Compound & Space group & Functional & Coefficient of the k-linear term in the conduction-band-edge spin splitting calculated with HSE06 [eV Å] & Rashba contribution to the spin texture at the conduction band edge (HSE06) [%] & Valley splitting energy at the top of the valence band with the HSE06 hybrid functional [meV] & Offset of the smallest direct gap above the band gap from the HSE06 hybrid functional with spin-orbit interaction [eV] \\
\hline
orthorhombic ZnCd$_2$Se$_3$ & No. 44 & HSE06 with spin-orbit coupling & 0.01 & 0.00 & 0.000 & 0.00 \\